PBEsol predicts that Sr₂Ca₂Sb₂S [I4/mmm] has an enthalpy of formation of -1.36 eV per atom. r²SCAN predicts that IrSbSe [Pmn2₁] has an enthalpy of formation of -0.52 eV per atom. r2SCAN+SOC gives MgAu₂Zn [P4/mmm] an enthalpy of formation of -0.42 eV per atom. BEEF-vdW gives Mo₆PtAg [Pm-3] an enthalpy of formation of 0.17 eV per atom. SG4 gives Pt3SeS5 [P3m1] (remark: doubtful: it includes the strain energy of another functional's geometry) an enthalpy of formation of -0.37 eV per atom. r²SCAN gives Na₂ScMnSe₄ [P2/m] an enthalpy of formation of -1.42 eV per atom. PET-MAD-S 1.6 (machine-learned potential) predicts that Sr₂Cd₄AlInSi₂ [C2] has an enthalpy of formation of -0.29 eV per atom. mBEEF predicts that HfAg5 [P4/mmm] has an enthalpy of formation of 0.01 eV per atom. SevenNet-l3i5 (machine-learned potential) predicts that K4OCl2 [I4/mmm] has an enthalpy of formation of -1.60 eV per atom. LDA predicts that MgHg3SeTe3 [R3m] has an enthalpy of formation of -0.33 eV per atom. r²SCAN gives TaSi₂C₃ [P6₃mc] an enthalpy of formation of -0.10 eV per atom. HSE06 gives SrMgO₂ [P4/nmm] an enthalpy of formation of -2.72 eV per atom. LDA predicts that NbVSe5 [C2] (remark: doubtful: it includes the strain energy of another functional's geometry) has an enthalpy of formation of -0.50 eV per atom. OFR2 gives Zr₂CrZn₃ [R-3m] (remark: doubtful: it includes the strain energy of another functional's geometry) an enthalpy of formation of -0.19 eV per atom. HSE06 predicts that Hf₂CoPdGe₂ [P3m1] has an enthalpy of formation of -0.66 eV per atom. r²SCAN gives CaGeO [P4/nmm] an enthalpy of formation of -1.77 eV per atom.